## ordered SiTe$_{0.5}$Se$_{1.5}$ (space group C2, #5)
r2SCAN results
net magnetic moment: 0.0 μB/atom

## CaPb$_3$Sn (space group Cmmm, #65)
r2SCAN results
net magnetic moment: 0.0 μB/atom

## LiPd$_2$B (space group R$\bar{3}$m, #166)
r2SCAN results
net magnetic moment: 0.0 μB/atom

## La$_3$SnC (space group Pm$\bar{3}$m, #221)
r²SCAN+rVV10 results
net magnetic moment: 0.0 μB/atom

## VSeS$_3$ (space group P$\bar{1}$, #2)
r²SCAN+rVV10 results
net magnetic moment: 0.0 μB/atom

## MoTc$_2$Ge (space group Fm$\bar{3}$m, #225)
r2SCAN results
net magnetic moment: 0.0 μB/atom

## Zr2TiNbSb2 (space group P-4m2)
r2SCAN results
net magnetic moment: 0.0 μB/atom

## Li$_2$Ca (space group Fd$\bar{3}$m, #227)
r2SCAN results
net magnetic moment: 0.0 μB/atom

## NaAuTe2 (space group Cmcm)
r²SCAN+rVV10 results
net magnetic moment: 0.0 μB/atom

## K$_4$CaBi$_2$ (space group R$\bar{3}$m, #166)
r²SCAN+rVV10 results
net magnetic moment: 0.0 μB/atom

## barium aluminum sulfide (BaAl$_2$S$_4$) (space group Cccm, #66)
r2SCAN results
net magnetic moment: 0.0 μB/atom

## LiDyIn2Cl6 (space group R3)
r2SCAN results
remark: 4f moments left out
net magnetic moment: 0.0 μB/atom

## Sc$_2$SeSI$_2$ (space group Pmm2, #25)
vdW-DF-cx results
net magnetic moment: 0.0 μB/atom

## Li$_2$CdBr$_4$ (space group Pmn2$_1$, #31)
r²SCAN+rVV10 results
net magnetic moment: 0.0 μB/atom

## CaSnS2 (space group R-3m)
vdW-DF3-opt2 results
net magnetic moment: 0.0 μB/atom

## TaWTe$_2$ (space group P$\bar{6}$, #174)
rev-vdW-DF2 results
net magnetic moment: 0.0 μB/atom